Formula	Symmetry	System	Functional	Remark	Result	measured
Zr2TaNbSi4	P2/m, #10	+2% equibiaxial strain in (100)	PET-OMAD-S (machine-learned potential)	-	strain-induced change in total energy 4.109 meV per atom; mean in-plane stress σ∥ (positive = tensile) 1.883 GPa	-
SrSc2ZrO6	R32, #155	-	DFT (LDA)	-	mean atomic volume 12.1 Å³ per atom	-
Sc3Mn3Sn2	P-6m2, #187	-	DFT-PBE	-	electronic DOS in a window of about ±0.2 eV centered on the Fermi energy 0.806 states/eV per atom; spin polarisation near the Fermi level -34.34 %; highest spin moment of any atom 3.156 Bohr magnetons	-
ordered MoS1.5Se0.5	P2_1/m, #11	+1% strain applied along the [010] axis	PBE0@PBE	-	calculated direct band gap 2.490 eV	-
AgZn3SbO6	R-3c, #167	-	DFT-PBE	doubtful: it includes the strain energy of another functional's geometry	formation energy -0.93 eV atom⁻¹	-
WMoS3Se	P3m1, #156	+0.8% equibiaxial strain in (0001)	HSE06@PBE	-	calculated band-gap energy 0.81 eV	-
RbFeF4 (rubidium tetrafluoroferrate(III))	P4/mmm, #123	+2% equibiaxial strain in (001)	PET-OMat-S (machine-learned potential)	-	strain-induced change in total energy 5.506 meV per atom; mean in-plane stress σ∥ (positive = tensile) 2.485 GPa	-
BaSr3Ni4F16	Cm, #8	-	DFT-r2SCAN	-	highest spin moment of any atom 1.760 Bohr magnetons	-
HfZr2N3	P-3m1, #164	+2.4% strain applied along the [11-20] axis	WC	-	electronic DOS in a window of about ±0.4 eV centered on the Fermi energy 0.322 states/eV per atom	-
LiMg	P-6m2, #187	+1.5% equibiaxial strain in (10-10)	DFT-r2SCAN	-	mean atomic volume 21.7 Å³ per atom	-
HfPtS4	P2/m, #10	+1.5% strain applied along the [100] axis	PBE+D3(BJ)	-	a 5.717 angstrom; unit cell dimension b 3.585 angstrom; c 5.851 angstrom; density 6.954 g cm⁻³; average nearest-neighbor distance 2.442 angstrom; d_min(Pt–first shell) 2.416 angstrom	-
Pb3Hf2ZrO9	P4/mmm	-	DFT-r2SCAN	-	mean atomic volume 14.1 Å³ per atom	-
LaHF	F-43m, #216	at 12 GPa	DFT-r2SCAN	-	calculated band-gap energy 0.00 eV	-
Zr3Mo3C2N4	P3m1, #156	-	PET-MAD-S 1.6 (machine-learned potential)	-	formation energy -0.77 eV atom⁻¹	-
InVCSn	P3m1, #156	at 0.5 GPa	DFT-PBE	-	electronic DOS in a window of about ±0.2 eV centered on the Fermi energy 0.651 states/eV per atom; spin polarisation near the Fermi level 37.54 %; highest spin moment of any atom 0.394 Bohr magnetons	-
CdSnO2	P4mm, #99	-	r2SCAN+D3(BJ)	-	mean atomic volume 16.7 Å³ per atom	-
Ba3Nb2VO9	P-3m1, #164	-	PBE+U	-	formation energy -3.20 eV atom⁻¹	-
SiSn	Pmm2	-	DFT-PBEsol	doubtful: it includes the strain energy of another functional's geometry	formation energy 0.13 eV atom⁻¹	-
La2O3 (lanthana)	P6/mmm, #191	initial structure: P321	HSE06@PBE	-	calculated direct band gap 3.468 eV	La2O3 (C-form, Ia-3): optical gap 5.6 eV (film, onset of strong absorption, UV absorption edge)
Mn2Co4InAl	R-3m, #166	-	DFT-PBE	-	magnetization M 1.04 μ_B/atom	-
LiTaO3	P4/mbm	-	GW (G0W0@PBE)	-	calculated band-gap energy 3.61 eV	LiTaO3 (R3c): band gap 4.7 eV
W3MoS2Se6	Pm, #6	-	DFT (LDA)	-	calculated band-gap energy 0.77 eV	-
LaBiAl2O6	R32, #155	at 7.5 GPa	DFT-PBEsol	-	mean atomic volume 10.4 Å³ per atom	-
In4Ga2P3As3	Cm	+2% uniaxial strain along [001]	PET-OMat-S (machine-learned potential)	-	mean atomic volume 26.2 Å³ per atom	-